DFT results

Task: estimate the RPBE//rev-vdW-DF2 result for AlH2(N(CH3)2)(ads) → AlH2(ads) + N(CH3)2(ads) on NiAl(110) (Al/Ni-terminated).
Answer: activation energy (E_a) relative to the adsorbed reactant state 1.14 eV and saddle-point energy with respect to the gaseous reactant -0.24 eV

Task: estimate the rev-vdW-DF2 result for the reaction CoCp(CO)2* → Co(cyclo[CCHCHCHCH])(CO)2* + H* on Co/Si-terminated CoSi(100) (remark: this method missed its lab check).
Answer: activation energy (E_a) relative to the adsorbed reactant state 0.12 eV and saddle-point energy with respect to the gaseous reactant -2.10 eV

Task: estimate the r2SCAN+rVV10//rev-vdW-DF2 result for Ti(N(CH3)2)(NH2)* → Ti(NH2)* + N(CH3)2* on the N/Ti-terminated TiN(100) surface (remark: the same calculation in rev-vdW-DF2 missed its lab check).
Answer: activation energy (E_a) relative to the adsorbed reactant state 2.14 eV

Task: estimate the optB88-vdW//rev-vdW-DF2 result for the reaction Ru(dmbd)(CO)3* → Ru(CH3C(CH)C(CH2)CH3)(CO)3* + H* on Ru(0001) precovered with 5.0 O per nm² (1.59 nm² cell, dmbd: 2,3-dimethylbutadiene) (remark: the same calculation in rev-vdW-DF2 missed its lab check on clean surfaces' barriers).
Answer: activation energy (E_a) relative to the adsorbed reactant state 0.98 eV and saddle-point energy with respect to the gaseous reactant -1.78 eV

Task: estimate the RPBE//rev-vdW-DF2 result for SiF2I* → SiF2* + I* on the Si-terminated C54-TiSi2(111) surface.
Answer: activation energy (E_a) relative to the adsorbed reactant state 0.07 eV

Q: What does r2SCAN+rVV10//rev-vdW-DF2 give for the elementary step RhCl(PF3)* → RhCl* + PF3* over Rh(111) in the presence of 2.0 preadsorbed CN species per nm² (lateral cell area: 1.01 nm²) (remark: the same calculation in rev-vdW-DF2 missed its lab check on clean surfaces' barriers; the barrier may be too high, as the path starts above the reactants' lowest state; the slab's lower magnetic state isn't used)?
A: The activation energy (E_a) relative to the adsorbed reactant state is 1.11 eV, the reverse E_a relative to isolated adsorbed products is 1.47 eV and the ΔE_TS relative to the clean surface (gas-phase reference for both) is 0.19 eV.

Q: What does RPBE//rev-vdW-DF2 give for the reaction Al(CH3CH(CH2)CH3)Br* → Al(CH3CH(CH2)CH3)* + Br* on Al-terminated Al3Ti(110)?
A: The activation energy (E_a) relative to the adsorbed reactant state is 0.19 eV.

Q: What does RPBE//rev-vdW-DF2 give for the reaction Al(N(CH3)2)3Cl* → Al(N(CH3)2)2Cl* + N(CH3)2* on Al-terminated θ-CuAl2(001)?
A: The activation energy (E_a) relative to the adsorbed reactant state is 0.51 eV.

Q: What does r2SCAN+rVV10//rev-vdW-DF2 give for CH3N(CH2)CHC(CH2)O dissociation into CH3NCHC(CH2)O and CH2 on the Ni-terminated (100) surface of δ-Ni2Si (lattice axes b < a < c) (remark: the same calculation in rev-vdW-DF2 missed its lab check)?
A: The activation energy (E_a) relative to the adsorbed reactant state is 1.11 eV.

Q: What does rev-vdW-DF2 give for the reaction Pt(CH3)(Cp)* → Pt(Cp)* + CH3* on Si-terminated PtSi(011) (axes b < a < c) (remark: this method missed its lab check; the surface itself rearranges; the saddle is mainly another motion than the bond's breaking)?
A: The activation energy (E_a) relative to the adsorbed reactant state is 0.34 eV.

Task: estimate the r2SCAN+rVV10//rev-vdW-DF2 result for breakdown of CC(O)CHC(CF2)O already adsorbed on copper (111) into CHC(CF2)O* and CCO* (remark: the same calculation in rev-vdW-DF2 missed its lab check; a lower path, on which other bonds change too, may exist).
Answer: activation energy (E_a) relative to the adsorbed reactant state 0.73 eV

Q: What does r2SCAN+rVV10//rev-vdW-DF2 give for the reaction Al(C2H5)I* → AlI* + C2H5* on Al-terminated γ-TiAl(110) (remark: the same calculation in rev-vdW-DF2 missed its lab check; the slab's lower magnetic state isn't used)?
A: The activation energy (E_a) relative to the adsorbed reactant state is 0.38 eV.